Simulation summary

interstitial H near the interface of Si4O5N2 on Si(001), 2.5 Å into the Si from interface 2, bonded to 2 Si at charge +1, bonded to 1 Si at charge -1, Fermi level at the VBM of Si, against H2 molecules by r2SCAN (remark: one site in one model; not checked against measurements) → formation energy (charge 0) 1.22 eV
Ti(N(CH3)2)Cl adsorbed on Si-terminated C54-TiSi2(111) by RPBE//rev-vdW-DF2 (remark: the same calculation in rev-vdW-DF2 missed its lab check) → formation energy (against Ti(s), CH4(g), NH3(g), HCl(g) and H2(g)) -0.13 eV
interstitial C at the interfaces of SiO2 with both polar surfaces of 4H-SiC, 6.1 Å into the 4H-SiC from interface 2, the C face, (000-1), of 4H-SiC against SiO2, bonded to 1 C + 2 Si at charge +2, bonded to 4 Si at charge -2, Fermi level at the VBM of 4H-SiC, against graphite by HISS (remark: one site in one model; the defect moves or rebonds away from this site; not checked against measurements) → formation energy (charge -2) 12.62 eV
Si2N2O/Si(001) interface with a nearby oxygen vacancy, a-Si2N2O, 0.5 Å from interface 2, 2-Si-bonded site, E_F at Si VBM, chemical potential from the O2 molecule by r2SCAN (remark: one site in one model; not checked against measurements) → formation energy (charge 0) 3.94 eV
one added water molecule (whole or as two hydroxyls) in amorphous Ga-Zn oxide (Ga:Zn = 2:1), at a site beside a void where it rests at charge 0 as two hydroxyls, with O bonded to Zn at 2.03 Å, Zn at 2.10 Å, Zn at 2.11 Å, and O bonded to Ga at 1.88 Å, Zn at 2.09 Å, Fermi level at the conduction band minimum, against water vapour by DD-PBE0 (remark: a learned potential made the glass; not checked against measurements, and a related check on crystals missed; without dispersion; one site in one model) → formation energy (charge 0) -0.61 eV
interstitial O in amorphous In-Ga oxide (In:Ga = 2:1), at a site where it rests at charge 0 as a peroxide ion, with O bonded to Ga at 1.90 Å, In at 2.28 Å, and O bonded to Ga at 1.89 Å, In at 2.48 Å, Fermi level at the conduction band minimum, against ½O2 by HISS (remark: a learned potential made the glass; not checked against measurements, and a related check on crystals missed; a single hole may be bound too weakly; one site in one model; a lower form of another sort isn't counted) → formation energy (charge -1) 0.17 eV
interstitial O in amorphous In-Zn-O with an In/Zn atomic ratio of 1/3, at a site where it rests at charge 0 as a peroxide ion, with O bonded to Zn at 2.00 Å, Zn at 2.08 Å, Zn at 2.22 Å, and O bonded to Zn at 2.04 Å, In at 2.13 Å, Zn at 2.13 Å, Fermi level at the conduction band minimum, against ½O2 by HISS (remark: a learned potential made the glass; not checked against measurements, and a related check on crystals missed; a single hole may be bound too weakly; one site in one model; a lower form of another sort isn't counted) → formation energy (charge -1) 0.22 eV
F_O defect in a-In-Ga-Zn-O with a cation ratio of In:Ga:Zn = 1:4:1, O site, pre-defect bonds to Ga of 1.81/1.93/1.94 Å, E_F = E_C, vs. ½F2 and ½O2 by HISS (remark: a learned potential made the glass; not checked against measurements; one site in one model; the ion has left its site, so it's more like an interstitial near a neutral vacancy) → formation energy (charge -1) 0.38 eV
interstitial O in amorphous In2O3, at a site where it rests at charge 0 as a peroxide ion, with O bonded to In at 2.22 Å, In at 2.28 Å, In at 2.34 Å, and O bonded to In at 2.15 Å, In at 2.51 Å, Fermi level at the conduction band minimum, against ½O2 by r2SCAN (remark: a learned potential made the glass; not checked against measurements, and a related check on crystals missed; a single hole may be bound too weakly; one site in one model) → formation energy (charge -1) 0.16 eV
CH3CH(CH3)NCCHNC(CH)CH3 adsorbed on Al/Co-terminated CoAl(110) by optB88-vdW//rev-vdW-DF2 (remark: the same calculation in rev-vdW-DF2 missed its lab check; the program warned about an electronic state) → formation energy (against CH4(g), NH3(g) and H2(g)) 6.39 eV
Rh(211) with adsorbed cyclo-CCCH2CHCCCHCH2 by RPBE//rev-vdW-DF2 (remark: the same calculation in rev-vdW-DF2 missed its lab check) → formation energy (against CH4(g) and H2(g)) 10.79 eV
a-In-Ga-Zn-O (In:Ga:Zn = 1:3:2) containing an F_i defect, at a site where it rests at charge -1 as a fluoride ion, with F bonded to Zn at 2.04 Å, Ga at 2.20 Å, In at 2.51 Å, Fermi level at the conduction band minimum, against ½F2 by r2SCAN (remark: a learned potential made the glass; not checked against measurements; one site in one model; includes a lasting rearrangement of the glass) → formation energy (charge -1) -3.65 eV
interstitial H near the interface of amorphous Al2O3 on β-Ga2O3(-201), 0.0 Å into the β-Ga2O3 from interface 2, bonded to 1 O at charge +1, bonded to 1 Ga at charge -1, Fermi level at the VBM of β-Ga2O3, against H2 molecules by HISS (remark: one site in one model; the H stays a proton, with its electrons on the stack's own atoms; not checked against measurements) → formation energy (charge 0) 1.64 eV
CHCHCCH on a tetragonal MoSi2(110) surface terminated by both Mo and Si atoms by RPBE//rev-vdW-DF2 (remark: the same calculation in rev-vdW-DF2 missed its lab check) → formation energy (against CH4(g) and H2(g)) 5.34 eV
fluorine substituting for oxygen in amorphous indium gallium oxide with In:Ga = 3:1, O site with Ga–O = 1.97 Å and In–O = 2.12, 2.19, 2.32 Å before defect formation, E_F = E_CBM, chemical potentials from ½F2 and ½O2 by r2SCAN (remark: a learned potential made the glass; not checked against measurements; one site in one model; in a larger cell the conduction band may take its electrons) → formation energy (charge -1) 0.92 eV
SiHI adsorbate on Mo(110) by rev-vdW-DF2 (remark: this method missed its lab check; some starts fell apart, so it may be short-lived) → formation energy (against SiH4(g), HI(g) and H2(g)) -2.73 eV
CH3O adsorbed on Si-terminated t-WSi2(112) by r2SCAN+rVV10//rev-vdW-DF2 (remark: the same calculation in rev-vdW-DF2 missed its lab check) → formation energy (against CH4(g), H2O(g) and H2(g)) -0.41 eV
Ni(cyclo[CCHCHCHCH]) adsorbed on Si-terminated NiSi2(111) by optB88-vdW//rev-vdW-DF2 (remark: the same calculation in rev-vdW-DF2 missed its lab check; some starts fell apart, so it may be short-lived) → formation energy (against Ni(s), CH4(g) and H2(g)) 5.00 eV
cyclo-[C(CH(CH3)2)CHCHC(CH3)(O)CHCH] on Ru(10-11) by rev-vdW-DF2 (remark: this method missed its lab check) → formation energy (against CH4(g), H2O(g) and H2(g)) 6.08 eV
surface-bound SiHI2 on IrSi (011) in the b < a < c axis setting, Si-terminated by RPBE//rev-vdW-DF2 (remark: the same calculation in rev-vdW-DF2 missed its lab check; some starts fell apart, so it may be short-lived) → formation energy (against HI(g), SiH4(g) and H2(g)) -2.31 eV
adsorbed atomic O on Si-terminated Mo5Si3(110) by r2SCAN+rVV10//rev-vdW-DF2 (remark: the same calculation in rev-vdW-DF2 missed its lab check) → formation energy (against H2O(g) and H2(g)) -1.22 eV
flake-C13 adsorbed on Ir(111), flake-C13: three fused rings of six bare carbon atoms, around one that they share by rev-vdW-DF2 (remark: this method missed its lab check) → formation energy (against CH4(g) and H2(g)) 20.96 eV
CH2CHCC adsorbate on Cu(111) by optB88-vdW//rev-vdW-DF2 (remark: the same calculation in rev-vdW-DF2 missed its lab check) → formation energy (against CH4(g) and H2(g)) 5.98 eV
CH3C(C)NC adsorbed on Co/Si-terminated CoSi(100) by optB88-vdW//rev-vdW-DF2 (remark: the same calculation in rev-vdW-DF2 missed its lab check) → formation energy (against CH4(g), NH3(g) and H2(g)) 5.50 eV
amorphous InGaZnO4 containing an O_i defect, at a site where it rests at charge 0 as a peroxide ion, with O bonded to Ga at 2.00 Å, Zn at 2.28 Å, and O bonded to Ga at 1.93 Å, Zn at 2.14 Å, In at 2.43 Å, Fermi level at the conduction band minimum, against ½O2 by DD-PBE0 (remark: a learned potential made the glass; not checked against measurements, and a related check on crystals missed; one site in one model) → formation energy (charge 0) 0.76 eV
V_O in amorphous In-Ga-Zn-O (In:Ga:Zn = 4:1:1 at. ratio), averaged over sites, E_F = CBM, ½O2 reference by DD-PBE0 (remark: a learned potential made the glass; not checked against measurements; some of its traps are shallow in r2SCAN, and may ionise in a larger cell) → formation energy (charge 0) 3.48 eV
CH3CH(C)NCHCNCCH2 adsorbate on Ni(111) by r2SCAN+rVV10//rev-vdW-DF2 (remark: the same calculation in rev-vdW-DF2 missed its lab check) → formation energy (against CH4(g), NH3(g) and H2(g)) 10.16 eV
CHCHCHCHCHC adsorbed on Ru/Si-terminated CsCl-type RuSi(110) by r2SCAN+rVV10//rev-vdW-DF2 (remark: the same calculation in rev-vdW-DF2 missed its lab check) → formation energy (against CH4(g) and H2(g)) 7.97 eV
CH3CH2CH/Al3Sc(111) with mixed Al/Sc termination by RPBE//rev-vdW-DF2 (remark: the same calculation in rev-vdW-DF2 missed its lab check) → formation energy (against CH4(g) and H2(g)) 2.57 eV
interstitial H atom in the vicinity of the a-ZrO2/a-Al2O3 interface, depth 0.6 Å in a-Al2O3 from interface 1, 1 O bonds at charge +1, 1 Al + 1 Zr bonds at charge -1, Fermi level at the a-ZrO2 valence-band maximum, referenced to H2 molecules by HSE06 (remark: one site in one model; not checked against measurements) → formation energy (charge +1) -3.24 eV, formation energy (charge -1) 4.36 eV
a-In-Ga-Zn-O (In:Ga:Zn = 2:3:1) containing an O_i defect, peroxide-type site, coordination in charge state 0: O_a (Ga 1.94 Å, In 2.12 Å), O_b (Ga 2.00 Å, In 2.61 Å), Fermi level: CBM, reference: ½O2 by r2SCAN (remark: a learned potential made the glass; not checked against measurements, and a related check on crystals missed; a single hole may be bound too weakly; one site in one model; includes a lasting rearrangement of the glass) → formation energy (charge -1) -0.47 eV
interstitial H in amorphous In-Ga-Zn oxide (In:Ga:Zn = 5:1:6), mean over sites, Fermi level at the conduction band minimum, against ½H2 by HISS (remark: a learned potential made the glass; not checked against measurements; some of its traps are shallow in r2SCAN, and may ionise in a larger cell) → formation energy (charge -1) 0.45 eV